crystal  method  remark  result
WS$_{2}$ doped to 10^17 cm⁻³ with niobium and grown at 900 °C with the anion chemical potential a fraction 0 of the way from the anion-poor to the anion-rich limit  Ours   (r2SCAN)  an upper limit  log10 of the compensating charge per cm³ 12
WSe$_{2}$ doped to 10^19.5 cm⁻³ with niobium and grown at 1100 °C with the anion chemical potential a fraction 0.85 of the way from the anion-poor to the anion-rich limit  VASP (PBEsol)  an upper limit  log10 of the compensating charge per cm³ 12
Mg-doped CuGaO$_{2}$ (10^19.6 cm⁻³) grown at 350 °C with an anion share of 1 and a Cu share of 1  Ours   (r2SCAN)  an upper limit  log10 of the compensating charge per cm³ 12
crystal of GaP with zinc doping of 10^18.5 per cm³, thermally annealed at 500 °C following 700 °C growth at anion share 0.2 under hydrogen at 10^−2 bar  VASP (PBEsol)  an upper limit  log10 of the compensating charge per cm³ 12
Ge:Ga ([Ga] = 10^20.2 cm⁻³) grown at 650 °C  VASP (PBEsol)  an upper limit  log10 of the compensating charge per cm³ 12
WS$_{2}$-based alloy (MoS$_{2}$ fraction: 25%, dopant: Nb, doping level: 10^17.5/cm³, growth temp.: 1025 °C, anion share: 1)  VASP (PBEsol)  an upper limit  log10 of the compensating charge per cm³ 12
GaAs, doped with 10^18.42 cm⁻³ Be, grown at 550 °C with anion share 0.52 and 10^−1 bar of hydrogen, annealed at 550 °C  HSE (33% exact exchange) defect energies in mass action  an upper limit  log10 of the compensating charge per cm³ 12
SnO doped to 10^18.3 cm⁻³ with thallium and grown at 550 °C with the anion chemical potential a fraction 1 of the way from the anion-poor to the anion-rich limit  Ours   (r2SCAN)  an upper limit  log10 of the compensating charge per cm³ 12
crystal of Cu$_{2}$O with sodium doping of 10^18.3 per cm³, thermally annealed at 775 °C following 1100 °C growth at anion share 1 under hydrogen at 10^−2 bar  VASP (PBEsol with hybrid band edges)  hydrogen from H2 or its compound with the anion, whichever gives it the lower chemical potential  log10 of the compensating charge per cm³ 19.83
Ga-doped SiGe (45% Ge, [Ga] = 10^20 cm⁻³) grown at 600 °C  Ours   (r2SCAN)  an upper limit  log10 of the compensating charge per cm³ 12
WSe$_{2}$-based alloy (WS$_{2}$ fraction: 40%, dopant: Nb, doping level: 10^19.5/cm³, growth temp.: 700 °C, anion share: 0.8)  HSE06 defect energies with mass action  an upper limit  log10 of the compensating charge per cm³ 12
SnSe, doped with 10^18.64 cm⁻³ Li, grown at 283 °C with anion share 1  Ours   (r2SCAN)  an upper limit  log10 of the compensating charge per cm³ 12
crystal of MoSe$_{2}$ with niobium doping of 10^20.7 per cm³, thermally annealed at 675 °C following 1100 °C growth at anion share 0.72 under hydrogen at 10^−4 bar  Ours   (r2SCAN)  an upper limit  log10 of the compensating charge per cm³ 12
Si with 5% Ge, doped with 10^16.1 cm⁻³ In, grown at 580 °C  HSE with exchange set by host (25% Si, 33% Ge)  an upper limit  log10 of the compensating charge per cm³ 12
MoSe$_{2}$-based alloy (MoS$_{2}$ fraction: 5%, dopant: Nb, doping level: 10^20.05/cm³, growth temp.: 1100 °C, anion share: 0.5)  VASP (PBEsol with hybrid band edges)  an upper limit  log10 of the compensating charge per cm³ 12
crystal of GaP with magnesium doping of 10^15.6 per cm³, thermally annealed at 475 °C following 1000 °C growth at anion share 0.5 under hydrogen at 10^−1 bar  Ours   (r2SCAN)  an upper limit  log10 of the compensating charge per cm³ 12
WS$_{2}$-based alloy (WSe$_{2}$ fraction: 50%, dopant: Nb, doping level: 10^20.66/cm³, growth temp.: 1000 °C, anion share: 0.7)  VASP (PBEsol with hybrid band edges)  an upper limit  log10 of the compensating charge per cm³ 12
ZnTe, doped with 10^17.65 cm⁻³ P, grown at 450 °C with anion share 0.31  VASP (PBEsol)  an upper limit  log10 of the compensating charge per cm³ 12
MoTe2, doped with 10^20.51 cm⁻³ Nb, grown at 800 °C with anion share 0.35  Ours   (r2SCAN)  an upper limit  log10 of the compensating charge per cm³ 12
4H-SiC crystal grown at 1500 °C (anion share 1) with Al incorporated at 10^17.7 cm⁻³  VASP (PBEsol)  an upper limit  log10 of the compensating charge per cm³ 12
GeO$_{2}$ doped to 10^18 cm⁻³ with aluminum and grown at 1100 °C with the anion chemical potential a fraction 1 of the way from the anion-poor to the anion-rich limit  Ours   (r2SCAN)  an upper limit  log10 of the compensating charge per cm³ 12
solid solution of 10 mol% BP in BAs, Be-doped at a level of 10^18.75 cm⁻³, grown under hydrogen (10^−3 bar, 900 °C, anion share 0.25) and thermally annealed at 575 °C  VASP (PBEsol with hybrid band edges)  an upper limit  log10 of the compensating charge per cm³ 12
ZnTe doped to 10^16.7 cm⁻³ with copper and grown at 700 °C with the anion chemical potential a fraction 0.75 of the way from the anion-poor to the anion-rich limit  Ours   (r2SCAN)  an upper limit  log10 of the compensating charge per cm³ 12
Li-doped CuAlO$_{2}$ (10^15 cm⁻³) grown at 1100 °C with an anion share of 1 and a Cu share of 0.5  VASP (PBEsol)  -  log10 of the compensating charge per cm³ 16.72; supersaturation -1.64 eV